{"compound": "CuRhAl2", "space_group": "P4/mmm, no. 123", "method": "r²SCAN", "remark": "doubtful: the cell and its end members may not have kept one structure", "excess enthalpy over a mechanical mixture of Pm-3m RhAl and Pm-3m CuAl [meV per atom]": -24.42}
{"compound": "CuRh3Al4", "space_group": "Im-3m, no. 229", "method": "HISS", "remark": "doubtful: the cell and its end members may not have kept one structure", "excess enthalpy over a mechanical mixture of Pm-3m RhAl and Pm-3m CuAl [meV per atom]": 16.28}